Compound, Space group, System, Theory, Remark, Result
lithium calcium antimonide LiCaSb, Pnma, "(001)-oriented surface, 4.1 Å thick", HSE06, -, fraction of incident light absorbed by the unsupported film at 589 nm 0.753 %; fraction of incident light absorbed by the unsupported film at 193 nm 6.575 %
Pb4SnTe5, I4/mmm, "(001) surface, 16.0 Å film", HSE06, -, surface formation energy 0.19 J m-2
Sr2MgS2I2, I4/mmm, -, PBEsol, -, elastic modulus C33 60.96 GPa; elastic modulus C44 11.46 GPa; highest Gamma-point phonon wavenumber of the calculated cell 402.6 cm^-1; Poisson's ratio (Voigt–Reuss–Hill average) 0.288; longitudinal acoustic velocity (polycrystalline average) 3.870 km s⁻¹; S-wave velocity of the polycrystalline material 2.110 km s⁻¹
hafnium gallium sulfide HfGaS, P4/nmm, "neutral vacancy on the hafnium sublattice (V_Hf), 24-atom host supercell", BEEF-vdW, -, DOS within ~0.4 eV of EF 0.470 states/eV per atom
W-Ru-Ni compound WRuNi2, I4/mmm, "(100)-oriented surface, 3.6 Å thick", WC, doubtful: it includes the strain energy of another functional's geometry, surface formation energy 3.07 J m-2
Sr2PbO4-type cadmium stannate, -, "neutral vacancy on the tin sublattice (V_Sn), 28-atom host supercell", SCAN, -, cell spin magnetic moment 4 Bohr magnetons; max. atomic spin moment ms 0.718 Bohr magnetons
MgCdZn2O4, Pm, "N substituting for O (next to 2 Cd, 1 Mg and 1 Zn), 6.25% N", WC, -, cell spin magnetic moment 1 Bohr magnetons; max. atomic spin moment ms 0.574 Bohr magnetons
Ba-Ag-In-Ga compound Ba2Ag3In4Ga, C222, -, vdW-DF3-opt1, -, DOS within ~0.4 eV of EF 0.567 states/eV per atom
Rh-Ni compound Rh5Ni4, I4/mmm, "(101)-oriented surface, 9.9 Å thick", HSE06, doubtful: it includes the strain energy of another functional's geometry, surface formation energy 1.89 J m-2
iron palladium platinum telluride Fe2PdPtTe8, C2/m, -, PBEsol+DMFT, -, calculated band gap Eg 0.00 eV
Hf-Ir-Co-In compound HfIrCoIn, F-43m, "cobalt-site iron (Fe_Co), substituted fraction x = 1/8", HSE06, doubtful, energy of substitution 1.17 eV
strontium scandium arsenide SrScAs, I4/mmm, -, r²SCAN, -, cell length a 4.425 angstrom; c-axis lattice parameter 16.06 angstrom; density 4.383 g/cm³; mean nearest-neighbour (NN) spacing 3.030 angstrom; closest atom–atom distance 2.917 angstrom
3R-indium monoselenide, -, "indium-site beryllium (Be_In) (site 1 of 2), substituted fraction x = 1/14", rVV10, -, cell length a 4.083 angstrom; c-axis lattice parameter 24.73 angstrom; average nearest-neighbor distance at the 4-coordinate dopant site 2.345 angstrom; atomic volume change ΔΩ/Ω0 -3.303 %
indium gallium tungsten oxide InGaWO6, P-42_1m, -, PBEsol, -, hole conductivity effective mass (directional harmonic mean) 1.851 m0; Hill-averaged shear modulus GH 84.73 GPa; Young's modulus (Voigt–Reuss–Hill average) 222.5 GPa; elastic modulus C11 249.9 GPa; elastic modulus C12 175.6 GPa
ZnHfN2, P3m1, -, DD-RSH-CAM, -, calculated widest DOS gap near the Fermi level EF 3.594 eV; calculated energy gap between occupied and unoccupied states 3.594 eV
Sr-La-Ag-In compound SrLaAgIn, F-43m, -, PBEsol, -, formation enthalpy -0.34 eV/atom
Fe-Pd compound FePd7, Fm-3m, "neutral iron-on-palladium antisite defect (Fe_Pd) (next to 12 Pd), Fe-rich case, periodic cell with 32 atoms", SevenNet-l3i5 (machine-learned potential), -, ΔEf -0.69 eV
KNaC2, Pnma, "Rb substituting for K, 1 in 8", HSE06, -, calculated widest DOS gap near the Fermi level EF 5.454 eV; calculated energy gap between occupied and unoccupied states 5.454 eV
Sc-Cu compound ScCu5, F-43m, -, PET-OMat-S (machine-learned potential), -, B0 118 GPa
rubidium potassium gold arsenide RbKAuAs, Ama2, "gold-site zinc (Zn_Au), substituted fraction x = 1/8", r²SCAN+rVV10, doubtful: it includes the strain energy of another functional's geometry, energy of substitution 1.06 eV
pentavanadium octasulfide, C2/m, "vanadium-site zinc (Zn_V) (site 1 of 3), substituted fraction x = 1/10", optPBE-vdW, doubtful: it includes the strain energy of another functional's geometry, energy of substitution 1.60 eV
Sr-Pt-Ag-Sn compound Sr2Pt3AgSn4, P-4m2, "neutral silver-on-platinum antisite defect (Ag_Pt) (4-fold site), 30-atom host supercell", r²SCAN, -, DOS within ~0.4 eV of EF 0.409 states/eV per atom
Fe-Pd-Au compound Fe2Pd5Au, Pbam, "neutral palladium-on-iron antisite defect (Pd_Fe), 32-atom host supercell", MS0, -, DOS within ~0.4 eV of EF 0.726 states/eV per atom; spin polarization around the Fermi energy -40.84 %; cell spin magnetic moment 30.71 Bohr magnetons; max. atomic spin moment ms 3.495 Bohr magnetons
Ba-Au-Cu compound Ba2Au3Cu, Fmmm, "neutral vacancy on the barium sublattice (V_Ba) (next to 10 Au and 2 Cu), 36-atom supercell, elemental reference states", HSE06, doubtful: it includes the strain energy of another functional's geometry, ΔEf 2.92 eV
Ta3Nb5As3P5, Cm, "neutral hydrogen interstitial defect (H_i), 32-atom supercell, elemental reference states", SevenNet-l3i5 (machine-learned potential), -, ΔEf 0.34 eV
Mn-Hg compound Mn2Hg5, P4/mbm, "(100)-oriented surface, 4.9 Å thick", LDA, doubtful, spin polarization around the Fermi energy -52.08 %
AlSiTe, R-3m, "two-dimensional (2D) nanosheet, layer number N = 1", rVV10, -, hole conductivity effective mass (directional harmonic mean) 1.997 m0
Ba-Cu compound BaCu, R-3m, "(11-20)-oriented surface, 6.6 Å thick", rev-vdW-DF2, -, DOS within ~0.2 eV of EF 0.735 states/eV per atom
cesium rubidium copper antimonide Cs3Rb2CuSb2, R-3m, -, r²SCAN, -, calculated minimum vertical band gap 1.700 eV
calcium manganese rhodium phosphide CaMnRhP2, I-4m2, "(100)-oriented surface, 7.9 Å thick", PBEsol, doubtful, surface formation energy 1.74 J m-2
Zr5BN4, I4/m, "neutral vacancy on the zirconium sublattice (V_Zr) (next to 1 B and 5 N), 30-atom supercell, elemental reference states", PBEsol, -, ΔEf 4.86 eV
Co-Ni-Al compound Co3Ni4Al7, P4mm, -, HSE06, doubtful: it includes the strain energy of another functional's geometry, formation enthalpy -0.61 eV/atom